Calculated properties

* thermal ALD of Pt on Pt(111) from Pt(CH3)3Cp, then chd, doses: 10 Pa for 2 s then 100 Pa for 10 s, with 5 s purges, chd: 1,3-cyclohexadiene: a mean-field microkinetic model on r2SCAN+rVV10//rev-vdW-DF2 (worse than guessing on published processes) (remark: this model missed its lab check; the precursor already loosens a ligand as it lands; the model has no sink for the precursor's carbon, so any that stays limits growth; no sign that the precursor is stable) maximum deposition temperature within the ALD window, scanned from 50 to 400 °C 125 °C
* thermal ALD Rh on Rh(100), pulse sequence Rh(C5H5)(CO)2 → O3, doses: 10 Pa for 2 s then 100 Pa for 10 s, with 5 s purges: a mean-field microkinetic model on RPBE//rev-vdW-DF2 (worse than guessing on published processes) (remark: this model missed its lab check; the precursor already loosens a ligand as it lands; the model has no sink for the precursor's carbon, so any that stays limits growth; no sign that the precursor is stable; saturation is unsure, as dense layers rebuild the surface; near this end, the outcome rests on a by-product's vapour pressure, which is very unsure; near this end, etching may be this functional's error) maximum deposition temperature within the ALD window, scanned from 50 to 400 °C 375 °C
* Ti(C6H6)2/H2/NH3 thermal ALD of TiN (dosed in that order) on N/Ti-terminated TiN(100), doses: 10 Pa for 2 s then 100 Pa for 10 s then 100 Pa for 10 s, with 5 s purges: a mean-field microkinetic model on rev-vdW-DF2 (worse than guessing on published processes) (remark: this model missed its lab check; the model lacks some of a nitride's states, so a lack of growth may be false; growth from the precursor alone may be false; the model has no sink for the precursor's carbon, so any that stays limits growth; no sign that the precursor is stable; the precursor may go on decomposing, so the real window may end far lower) maximum deposition temperature within the ALD window, scanned from 50 to 400 °C 375 °C